Calculated properties

aminated monoclinic HfO2(001), with 3.8 bridging NH2 and 3.8 bridging OH per nm², after replacing 3.8 NH2 per nm² by Br, 1.05 nm² cell | r2SCAN+rVV10 (remark: the starting surface has a lower form) | E_VBM − E_vac of the slab -7.38 eV | E_LUMO − E_vac of the slab -3.45 eV
Mo(110) with one threefold-site O atom per two top-layer Mo atoms (2×1 periodicity), Cl atom (bonded to 3 Mo of the surface) of reacted TaCl5 (split into Cl4Ta (on Mo and O) and Cl (on Mo)), coverage 0.89 per nm² | r2SCAN+rVV10 (remark: other products may be lower) | shortest Cl–Mo bond length to the surface 2.48 Å | longest adsorbate–surface Cl–Mo bond 2.59 Å | vertical position with respect to the top non-H surface atom prior to adsorption 0.8 Å